Simulation summary

r2SCAN with half a core hole predicts that an O atom (neighbours In at 2.04 Å (which has 4 O), In at 2.14 Å (6 O), In at 2.22 Å (6 O)) in amorphous In-Ga-O with In:Ga = 2:1 (defect-free, quenched sample 6, rearranged to a lower form, 1 eV broadening, energy scale calibrated to ZnO's measured peak) (remark: not checked against measurements; a learned potential made the glass) has a peak cross-section of the O K-edge absorption (1st of 3 peaks) of 1.26 Mb, a peak cross-section of the O K-edge absorption (2nd of 3 peaks) of 0.91 Mb and a peak cross-section of the O K-edge absorption (3rd of 3 peaks) of 0.51 Mb.
rev-vdW-DF2 gives the band of the rock of NH2 bonded to Si (3 modes per cell) at the reacting site before the step N-H* + Si(nPr)Cl3 → N-Si(nPr)Cl2* + HCl on β-Si3N4(0001) with 6.0 NH2/nm² and 6.0 NH/nm² (1.5 nm² cell) (remark: such values missed their lab check in r2SCAN+rVV10) a harmonic wavenumber (intensity-weighted mean) of 863 cm-1.
HSE06 on r2SCAN geometries predicts that an O atom (bonded to 1 In and 2 Zn; to 1 In and 3 Zn without the defect; 2.97 Å from the defect) at interstitial H (charge -1; as H on metal; nearest metals Zn at 1.6 Å, Zn at 1.7 Å, Zn at 2.0 Å, Zn at 2.6 Å and Zn at 3.4 Å) in amorphous In-Zn-O with In:Zn = 1:3 (remark: such values missed their lab check; a learned potential made the glass; usually not the lowest form at this charge; the sign means little, as η is near 1) has a quadrupole coupling C_Q of ¹⁷O of -2.57 MHz.
HSE06 hybrid DFT predicts that hydrogen interstitial near the heterointerface of an amorphous La2O3 film on amorphous HfO2 (2.6 Å into the amorphous HfO2 from interface 1, bonded to 1 O at charge +1, bonded to 1 Hf + 2 La at charge -1) (remark: one site in one model) has a net spin moment (charge state +1) of 0.00 μB, a length of the H atom's shortest bond, to O (charge state +1) of 0.973 Å and an intrinsic atomic orbital (IAO) charge of the H atom (charge state +1) of 0.38 e.
r2SCAN meta-GGA predicts that gallium interstitial near the heterointerface of an amorphous Al2O3 film on amorphous InGaZn4O7 (4.6 Å into the amorphous Al2O3 from interface 2, bonded to 4 O at charge +3, bonded to 1 O at charge +1, Fermi level at the VBM of amorphous InGaZn4O7, against α-Ga) (remark: one site in one model; includes a wider rearrangement of the stack; the defect moves or rebonds away from this site; not converged with the cell's size; its depth differs with its charge; not checked against measurements) has a formation energy (charge +3) of -6.02 eV.
HSE06 hybrid DFT gives a substitutional Co impurity at the La site (CoLa) in hexagonal lanthana (P-3m1) (charge +2, spin 3, about Cs symmetry, nucleus: O with 1 Co at 1.79 Å and 3 La at 2.60 to 2.77 Å, 1.79 Å from the atom with the most spin, mean of 2 alike) (remark: a lower, rearranged state exists) a principal ¹⁷O hyperfine value (smallest in size) of -8.16 MHz, a principal ¹⁷O hyperfine value (middle in size) of -13.9 MHz, a principal ¹⁷O hyperfine value (largest in size) of -15.2 MHz and a core-polarization part of the isotropic ¹⁷O hyperfine coupling of 11.3 MHz.
r2SCAN meta-GGA predicts that Fe on Ga's site next to S on N's site in wurtzite GaN (P63mc) (charge 0, Cs symmetry, local vibrational mode: the highest of 3, mainly a stretch of Ga-S, in a phonon gap) (remark: its lab check passed, but had no case like this) has an isotope shift of the harmonic wavenumber (³⁴S in place of ³²S at the defect's S) of -9.3 cm-1.
RPBE on r2SCAN geometries gives Au migration by the vacancy mechanism in NbSi2 (P6222) (on Nb's site, paired with a vacancy of Nb) (remark: the same calculation in r2SCAN missed its lab check; an upper bound) an activation energy of diffusion at a fixed vacancy concentration of 4.52 eV.
HSE06 on r2SCAN geometries gives an O atom (bonded to 1 In, 1 Ga and 1 Zn; 2.54 Å from the defect) at interstitial H (charge -1; as H on metal; nearest metals Zn at 1.8 Å, In at 1.8 Å, In at 2.7 Å, Zn at 3.3 Å and Zn at 3.3 Å) in amorphous indium gallium zinc oxide with an atomic ratio of In:Ga:Zn = 3:2:1 (remark: such values missed their lab check; a learned potential made the glass; usually not the lowest form at this charge) a quadrupole coupling C_Q of ¹⁷O of 5.47 MHz.
r2SCAN meta-GGA gives an O atom (bonded to 1 In and 3 Zn; 3.44 Å from the defect) at an O vacancy (charge +2; the missing O was bonded to 4 In; nearest metals In at 2.4 Å, In at 2.5 Å, In at 2.5 Å, In at 2.7 Å and Zn at 3.5 Å) in amorphous In-Zn oxide (In:Zn = 2:1) (remark: not checked against measurements; a learned potential made the glass; without the cell's charged background, about 0.2 eV higher per unit of positive charge; with the core hole its sign may differ) an initial-state O 1s binding-energy shift (relative to its element's mean in the defect-free film) of 0.46 eV and an initial-state O 1s binding-energy shift (relative to the same atom without the defect) of 0.40 eV.
HSE06 hybrid DFT predicts that a missing La atom (VLa) in rhombohedral perovskite LAO (net spin 5 μB at charge +2 and 4 μB at charge +1) has a transition level above valence band (+2/+1) of 0.21 eV and a transition level below conduction band (+2/+1) of 5.26 eV.
HSE06 hybrid DFT predicts that Zr_Si near the o-Hf0.5Zr0.5O2(100)/a-SiO2 interface (5.9 Å into the amorphous SiO2 from interface 1, at a site bonded to 4 O, Fermi level at the VBM of orthorhombic Hf0.5Zr0.5O2, against hcp Zr and Si) (remark: one site in one model; a hybrid's energy for a metal is a doubtful reference; not checked against measurements) has a formation energy (charge 0) of -1.53 eV.
r2SCAN+rVV10 with PBEsol's Born charges and ε∞ gives the 8-formula-unit SrTiO3 perovskite supercell with 4 Ba substituted for Sr and 4 Hf for Ti (one quasi-random cell, stress-free, space group Cc, pseudocubic axes a ≤ b ≤ c, single domain at 0 K and fixed strain) (remark: this method missed its lab check; omits the quantum motion that keeps real SrTiO3 non-polar) a lowest principal static permittivity of 43.9, a middle principal static permittivity of 46.5 and a highest principal static permittivity of 58.2.
HSE06 hybrid DFT gives V_O near an interface of Hf0.5Zr0.5O2/SiO2/Si(001) (0.1 Å into the amorphous SiO2 from interface 2, the first interface of SiO2 with Hf0.5Zr0.5O2) (remark: one site in one model; shallow levels aren't counted) a stable charge with the Fermi level at the VBM of Si of 2 e and a stable charge with the Fermi level at the CBM of Si of 0.00 e.
PBEsol ΔSCF on r2SCAN+rVV10 geometries predicts that a C atom (bonded to O and Cr, and to Si and Ni of the surface) of intact adsorbed Cr(CO)6 on pristine NiSi(010) in the Pnma setting with b as the smallest lattice parameter (coverage 0.89 per nm²) (remark: its lab check passed, but had no case like this; the thin slab distorts; the surface is metastable, as it has a lower form; at best metastable, as a reacted form is lower) has a core-level C 1s binding energy (from the Fermi level, calibrated to one measured line) of 284.64 eV.
ωB97M-V//r2SCAN+rVV10 gives the reaction H2(g) + C2H5* → H* + C2H6(g) (exchange with a surface group; the molecule's H atom bonds to the surface group's C atom, and the rest of the molecule stays on the surface) at a surface In atom on otherwise clean (11-20)-oriented InN surface (a neighbouring N bears H, 1.40 nm² cell) (remark: not checked against measurements) an activation barrier (from the adsorbed state) of 1.74 eV, a transition-state energy (relative to the separated reactants) of 1.56 eV, a reverse barrier (from the adsorbed products) of 2.20 eV and an overall barrier (largest rise from any state to a later one, desorption included) of 1.74 eV.